DFT results

We ran revPBE on TiWGe [P-62m] and found that its near-Fermi-level density of states (DOS, window half-width ≈ 0.2 eV) is 0.854 states/eV per atom. When Heusler ZrCo2Sn is calculated with LDA (remark: doubtful: the smearing may have much effect on the result), the near-Fermi-level density of states (DOS, window half-width ≈ 0.2 eV) is 0.839 states/eV per atom, the average band velocity magnitude at EF is 2.150 10⁵ m/s, the spin polarization near EF is -22.74 % and the largest on-site spin moment is 0.828 μB. When RuSi2 [Fm-3m] is calculated with PBEsol, the near-Fermi-level density of states (DOS, window half-width ≈ 0.2 eV) is 0.739 states/eV per atom and the average band velocity magnitude at EF is 5.619 10⁵ m/s. When platinum monosilicide (PtSi) [P2_13] is calculated with PW91, the near-Fermi-level density of states (DOS, window half-width ≈ 0.2 eV) is 0.229 states/eV per atom.